amorphous ternary oxide containing indium and gallium in a mole ratio of 3 to 1, In atom (bonded to 5 O; to 6 O without the defect; 3.89 Å from the defect) at an O vacancy holding one H (charge +1; as H on metal; the missing O was bonded to 3 In and 1 Ga; nearest metals In at 2.1 Å, In at 2.4 Å, In at 2.5 Å, Ga at 3.2 Å and Ga at 3.4 Å) by DFT-r2SCAN (remark: not checked against measurements; a learned potential made the glass; includes a lasting rearrangement of the glass; without the cell's charged background, about 0.2 eV higher per unit of positive charge; with the core hole its sign may differ) => initial-state chemical shift of the In 1s binding energy from its mean in the defect-free film -0.29 eV, initial-state ΔBE(In 1s) vs. the same atom without the defect -0.09 eV
amorphous ternary oxide containing indium and zinc in a mole ratio of 1 to 3, In atom (bonded to 6 O; 3.92 Å from the defect) at interstitial H (charge -1; as a hydroxyl; nearest metals Zn at 2.2 Å, Zn at 2.4 Å, Zn at 2.4 Å, Zn at 2.4 Å and Zn at 2.4 Å) by DFT-r2SCAN (remark: not checked against measurements; a learned potential made the glass; it may ionize in a larger cell; metals trap two of the electrons, and in HSE06 such forms are almost never as stable as charge +1; without the cell's charged background, about 0.2 eV higher per unit of positive charge; with the core hole its sign may differ) => initial-state chemical shift of the In 1s binding energy from its mean in the defect-free film 0.18 eV, initial-state ΔBE(In 1s) vs. the same atom without the defect 0.15 eV
amorphous InGaZnO_x (In/Ga/Zn molar ratio 2/1/1), In atom (bonded to 5 O; 4.00 Å from the defect) at interstitial H (charge -1; as a hydroxyl; nearest metals In at 2.5 Å, Zn at 2.5 Å, In at 2.6 Å, In at 2.6 Å and Zn at 2.7 Å) by DFT-r2SCAN (remark: not checked against measurements; a learned potential made the glass; metals trap two of the electrons, and in HSE06 such forms are almost never as stable as charge +1; without the cell's charged background, about 0.2 eV higher per unit of positive charge; with the core hole its sign may differ) => initial-state chemical shift of the In 1s binding energy from its mean in the defect-free film 0.02 eV, initial-state ΔBE(In 1s) vs. the same atom without the defect -0.03 eV
amorphous InGaZnO_x (In/Ga/Zn molar ratio 3/1/2), In atom (neighbours O at 2.05, 2.15, 2.16 and 2.30 Å; H at 1.85 Å; nearest metal In at 3.22 Å; 1.85 Å from the defect) at an O vacancy holding two H (charge 0; as two H on metals; the missing O was bonded to 2 In, 1 Ga and 1 Zn; nearest metals In at 2.1 Å, In at 2.1 Å, Ga at 2.3 Å, Zn at 2.8 Å and Ga at 3.3 Å) by DFT-r2SCAN (remark: not checked against measurements; a learned potential made the glass; includes a lasting rearrangement of the glass; with the core hole its sign may differ) => initial-state chemical shift of the In 1s binding energy from its mean in the defect-free film 0.30 eV, initial-state ΔBE(In 1s) vs. the same atom without the defect 0.24 eV
amorphous phase of InGaZnO4 (270 K/ps quench), In atom (neighbours O at 2.06, 2.19, 2.27, 2.38 and 2.54 Å; H at 1.75 Å; nearest metal Zn at 3.09 Å; 1.75 Å from the defect) at interstitial H (charge -1; as H on metal; nearest metals In at 1.8 Å, Zn at 2.0 Å, Zn at 2.5 Å, Ga at 3.2 Å and Zn at 3.2 Å) by DFT-r2SCAN (remark: not checked against measurements; a learned potential made the glass; usually not the lowest form at this charge; includes a lasting rearrangement of the glass; without the cell's charged background, about 0.2 eV higher per unit of positive charge; with the core hole its sign may differ) => initial-state chemical shift of the In 1s binding energy from its mean in the defect-free film 0.12 eV, initial-state ΔBE(In 1s) vs. the same atom without the defect -0.17 eV
amorphous form of In2O3, In atom (bonded to 6 O; 3.14 Å from the defect) at an O vacancy (charge +2; the missing O was bonded to 4 In; nearest metals In at 2.3 Å, In at 2.5 Å, In at 2.5 Å, In at 2.6 Å and In at 3.1 Å) by DFT-r2SCAN (remark: not checked against measurements; a learned potential made the glass; without the cell's charged background, about 0.2 eV higher per unit of positive charge; with the core hole its sign may differ) => initial-state chemical shift of the In 1s binding energy from its mean in the defect-free film 0.36 eV, initial-state ΔBE(In 1s) vs. the same atom without the defect 0.04 eV
amorphous ternary oxide containing indium and gallium in a mole ratio of 1 to 2, In atom (with a share of the trapped electrons; neighbours O at 2.12, 2.15, 2.18 and 2.62 Å; nearest metal In at 2.72 Å; 2.85 Å from the defect) at interstitial H (charge -1; as a hydroxyl; nearest metals Ga at 2.4 Å, In at 2.5 Å, In at 2.8 Å, Ga at 2.9 Å and Ga at 3.0 Å) by DFT-r2SCAN (remark: not checked against measurements; a learned potential made the glass; it may ionize in a larger cell; metals trap two of the electrons, and in HSE06 such forms are almost never as stable as charge +1; without the cell's charged background, about 0.2 eV higher per unit of positive charge; with the core hole its sign may differ) => initial-state chemical shift of the In 1s binding energy from its mean in the defect-free film -0.24 eV, initial-state ΔBE(In 1s) vs. the same atom without the defect -0.20 eV
amorphous InGaZnO_x (In/Ga/Zn molar ratio 3/2/1), In atom (bonded to 5 O; 3.74 Å from the defect) at an O vacancy (charge +2; the missing O was bonded to 2 In and 1 Ga; nearest metals In at 2.0 Å, In at 2.4 Å, Ga at 2.6 Å, Ga at 3.0 Å and Ga at 3.4 Å) by DFT-r2SCAN (remark: not checked against measurements; a learned potential made the glass; without the cell's charged background, about 0.2 eV higher per unit of positive charge; with the core hole its sign may differ) => initial-state chemical shift of the In 1s binding energy from its mean in the defect-free film 0.09 eV, initial-state ΔBE(In 1s) vs. the same atom without the defect 0.07 eV
amorphous InGaZnO_x (In/Ga/Zn molar ratio 1/1/4), In atom (bonded to 5 O; 3.82 Å from the defect) at an O vacancy (charge 0; the missing O was bonded to 4 Zn; nearest metals Zn at 1.5 Å, Zn at 1.8 Å, Zn at 1.9 Å, Zn at 2.8 Å and Zn at 3.3 Å) by DFT-r2SCAN (remark: not checked against measurements; a learned potential made the glass; with the core hole its sign may differ) => initial-state chemical shift of the In 1s binding energy from its mean in the defect-free film 0.00 eV, initial-state ΔBE(In 1s) vs. the same atom without the defect 0.37 eV
amorphous InGaZnO_x (In/Ga/Zn molar ratio 2/2/1), In atom (bonded to 5 O; to 6 O without the defect; 3.42 Å from the defect) at interstitial H (charge -1; as a hydroxyl; nearest metals In at 2.6 Å, Ga at 2.7 Å, In at 2.8 Å, In at 2.9 Å and In at 2.9 Å) by DFT-r2SCAN (remark: not checked against measurements; a learned potential made the glass; the structure isn't a minimum in HSE06; metals trap two of the electrons, and in HSE06 such forms are almost never as stable as charge +1; includes a lasting rearrangement of the glass; without the cell's charged background, about 0.2 eV higher per unit of positive charge; with the core hole its sign may differ) => initial-state chemical shift of the In 1s binding energy from its mean in the defect-free film 0.19 eV, initial-state ΔBE(In 1s) vs. the same atom without the defect 0.07 eV
amorphous ternary oxide containing indium and zinc in a mole ratio of 1 to 2, In atom (bonded to 4 O and 1 H; to 5 O without the defect; 2.25 Å from the defect) at interstitial H (charge -1; as H on metal; nearest metals Zn at 1.6 Å, In at 2.3 Å, In at 2.5 Å, Zn at 2.8 Å and In at 3.1 Å) by DFT-r2SCAN (remark: not checked against measurements; a learned potential made the glass; the structure isn't a minimum in HSE06; usually not the lowest form at this charge; includes a lasting rearrangement of the glass; without the cell's charged background, about 0.2 eV higher per unit of positive charge; with the core hole its sign may differ) => initial-state chemical shift of the In 1s binding energy from its mean in the defect-free film -0.13 eV, initial-state ΔBE(In 1s) vs. the same atom without the defect 0.09 eV
amorphous ternary oxide containing indium and gallium in a mole ratio of 1 to 1, In atom (bonded to 6 O; to 5 O without the defect; 2.70 Å from the defect) at interstitial H (charge +1; as a hydroxyl; nearest metals In at 2.7 Å, Ga at 2.7 Å, In at 2.7 Å, Ga at 2.8 Å and In at 2.9 Å) by DFT-r2SCAN (remark: not checked against measurements; a learned potential made the glass; includes a lasting rearrangement of the glass; without the cell's charged background, about 0.2 eV higher per unit of positive charge; with the core hole its sign may differ) => initial-state chemical shift of the In 1s binding energy from its mean in the defect-free film 0.10 eV, initial-state ΔBE(In 1s) vs. the same atom without the defect 0.25 eV
amorphous InGaZnO_x (In/Ga/Zn molar ratio 1/1/2), In atom (neighbours O at 2.09, 2.10, 2.12, 2.18 and 2.21 Å; nearest metal Zn at 3.20 Å; 3.52 Å from the defect) at an O vacancy (charge +2; the missing O was bonded to 1 In, 1 Ga and 2 Zn; nearest metals Zn at 2.4 Å, Zn at 2.4 Å, Ga at 2.6 Å, Zn at 3.3 Å and Ga at 3.4 Å) by DFT-r2SCAN (remark: not checked against measurements; a learned potential made the glass; includes a lasting rearrangement of the glass; without the cell's charged background, about 0.2 eV higher per unit of positive charge; with the core hole its sign may differ) => initial-state chemical shift of the In 1s binding energy from its mean in the defect-free film -0.43 eV, initial-state ΔBE(In 1s) vs. the same atom without the defect -0.90 eV
amorphous InGaZnO_x (In/Ga/Zn molar ratio 3/1/1), In atom (bonded to 6 O; 3.68 Å from the defect) at interstitial H (charge -1; as a hydroxyl; nearest metals In at 2.5 Å, In at 2.6 Å, In at 2.7 Å, Zn at 2.8 Å and In at 2.8 Å) by DFT-r2SCAN (remark: not checked against measurements; a learned potential made the glass; metals trap two of the electrons, and in HSE06 such forms are almost never as stable as charge +1; includes a lasting rearrangement of the glass; without the cell's charged background, about 0.2 eV higher per unit of positive charge; with the core hole its sign may differ) => initial-state chemical shift of the In 1s binding energy from its mean in the defect-free film -0.60 eV, initial-state ΔBE(In 1s) vs. the same atom without the defect -0.20 eV
amorphous ternary oxide containing indium and gallium in a mole ratio of 2 to 1, In atom (bonded to 5 O; 3.10 Å from the defect) at interstitial H (charge +1; as a hydroxyl; nearest metals Ga at 2.5 Å, Ga at 2.6 Å, In at 2.7 Å, In at 2.8 Å and In at 2.9 Å) by DFT-r2SCAN (remark: not checked against measurements; a learned potential made the glass; without the cell's charged background, about 0.2 eV higher per unit of positive charge; with the core hole its sign may differ) => initial-state chemical shift of the In 1s binding energy from its mean in the defect-free film 0.04 eV, initial-state ΔBE(In 1s) vs. the same atom without the defect -0.02 eV
amorphous In-Zn oxide (In:Zn = 1:1), In atom (bonded to 5 O; to 6 O without the defect; 2.69 Å from the defect) at an O vacancy (charge +2; the missing O was bonded to 3 In and 1 Zn; nearest metals Zn at 2.1 Å, In at 2.4 Å, In at 2.6 Å, In at 2.7 Å and Zn at 2.8 Å) by DFT-r2SCAN (remark: not checked against measurements; a learned potential made the glass; without the cell's charged background, about 0.2 eV higher per unit of positive charge; with the core hole its sign may differ) => initial-state chemical shift of the In 1s binding energy from its mean in the defect-free film -0.14 eV, initial-state ΔBE(In 1s) vs. the same atom without the defect 0.08 eV
amorphous ternary oxide containing indium and gallium in a mole ratio of 1 to 5, In atom (bonded to 5 O; 3.08 Å from the defect) at an O vacancy (charge 0; the missing O was bonded to 3 Ga; nearest metals Ga at 1.5 Å, Ga at 1.6 Å, Ga at 2.3 Å, In at 3.1 Å and Ga at 3.4 Å) by DFT-r2SCAN (remark: not checked against measurements; a learned potential made the glass; with the core hole its sign may differ) => initial-state chemical shift of the In 1s binding energy from its mean in the defect-free film 0.56 eV, initial-state ΔBE(In 1s) vs. the same atom without the defect 0.23 eV
amorphous ternary oxide containing indium and zinc in a mole ratio of 1 to 5, In atom (bonded to 6 O; 3.80 Å from the defect) at an O vacancy (charge 0; the missing O was bonded to 4 Zn; nearest metals Zn at 1.5 Å, Zn at 1.8 Å, Zn at 2.0 Å, Zn at 2.4 Å and Zn at 3.2 Å) by DFT-r2SCAN (remark: not checked against measurements; a learned potential made the glass; with the core hole its sign may differ) => initial-state chemical shift of the In 1s binding energy from its mean in the defect-free film 0.05 eV, initial-state ΔBE(In 1s) vs. the same atom without the defect -0.01 eV
amorphous ternary oxide containing indium and zinc in a mole ratio of 5 to 1, In atom (bonded to 5 O; 2.51 Å from the defect) at interstitial H (charge +1; as a hydroxyl; nearest metals In at 2.4 Å, In at 2.5 Å, In at 2.6 Å, In at 2.8 Å and In at 3.3 Å) by DFT-r2SCAN (remark: not checked against measurements; a learned potential made the glass; without the cell's charged background, about 0.2 eV higher per unit of positive charge; with the core hole its sign may differ) => initial-state chemical shift of the In 1s binding energy from its mean in the defect-free film 0.06 eV, initial-state ΔBE(In 1s) vs. the same atom without the defect 0.04 eV
amorphous In-Ga-Zn oxide (In:Ga:Zn = 4:2:3), In atom (bonded to 5 O; 4.00 Å from the defect) at an O vacancy (charge 0; the missing O was bonded to 1 In, 1 Ga and 2 Zn; nearest metals Ga at 1.7 Å, Zn at 1.9 Å, Zn at 2.0 Å, In at 2.9 Å and Ga at 3.2 Å) by DFT-r2SCAN (remark: not checked against measurements; a learned potential made the glass; with the core hole its sign may differ) => initial-state chemical shift of the In 1s binding energy from its mean in the defect-free film 0.23 eV, initial-state ΔBE(In 1s) vs. the same atom without the defect 0.06 eV
amorphous InGaZnO_x (In/Ga/Zn molar ratio 5/1/6), In atom (neighbours O at 2.01, 2.04, 2.12 and 2.31 Å; nearest metal Zn at 3.07 Å; 2.22 Å from the defect) at an O vacancy (charge +2; the missing O was bonded to 2 In and 1 Ga; nearest metals In at 2.2 Å, Ga at 2.5 Å, Zn at 3.2 Å, Zn at 3.3 Å and In at 3.3 Å) by DFT-r2SCAN (remark: not checked against measurements; a learned potential made the glass; includes a lasting rearrangement of the glass; without the cell's charged background, about 0.2 eV higher per unit of positive charge; with the core hole its sign may differ) => initial-state chemical shift of the In 1s binding energy from its mean in the defect-free film 0.70 eV, initial-state ΔBE(In 1s) vs. the same atom without the defect 0.72 eV
amorphous InGaZnO_x (In/Ga/Zn molar ratio 5/1/3), In atom (bonded to 5 O; 3.35 Å from the defect) at an O vacancy holding one H (charge -1; as H on metal; the missing O was bonded to 3 In and 1 Zn; nearest metals In at 1.7 Å, Zn at 2.1 Å, In at 2.5 Å, In at 2.6 Å and In at 3.4 Å) by DFT-r2SCAN (remark: not checked against measurements; a learned potential made the glass; it may ionize in a larger cell; metals trap two of the electrons, and in HSE06 such forms are almost never as stable as charge +1; without the cell's charged background, about 0.2 eV higher per unit of positive charge; with the core hole its sign may differ) => initial-state chemical shift of the In 1s binding energy from its mean in the defect-free film -0.27 eV, initial-state ΔBE(In 1s) vs. the same atom without the defect -0.08 eV
amorphous InGaZnO_x (In/Ga/Zn molar ratio 2/1/2), In atom (bonded to 5 O; to 6 O without the defect; 2.29 Å from the defect) at an O vacancy (charge +2; the missing O was bonded to 3 In and 1 Zn; nearest metals In at 2.1 Å, Zn at 2.1 Å, In at 2.3 Å, In at 2.7 Å and In at 3.3 Å) by DFT-r2SCAN (remark: not checked against measurements; a learned potential made the glass; without the cell's charged background, about 0.2 eV higher per unit of positive charge; with the core hole its sign may differ) => initial-state chemical shift of the In 1s binding energy from its mean in the defect-free film -0.05 eV, initial-state ΔBE(In 1s) vs. the same atom without the defect 0.46 eV
amorphous InGaZnO_x (In/Ga/Zn molar ratio 4/1/1), In atom (with a share of the trapped electrons; neighbours O at 2.08, 2.15 and 2.16 Å; nearest metal Zn at 2.74 Å; 1.78 Å from the defect) at an O vacancy holding one H (charge -1; as H on metal; the missing O was bonded to 1 In and 2 Ga; nearest metals Zn at 1.7 Å, In at 1.8 Å, In at 2.3 Å, In at 2.4 Å and Ga at 3.5 Å) by DFT-r2SCAN (remark: not checked against measurements; a learned potential made the glass; metals trap two of the electrons, and in HSE06 such forms are almost never as stable as charge +1; without the cell's charged background, about 0.2 eV higher per unit of positive charge; with the core hole its sign may differ) => initial-state chemical shift of the In 1s binding energy from its mean in the defect-free film 0.66 eV, initial-state ΔBE(In 1s) vs. the same atom without the defect 0.27 eV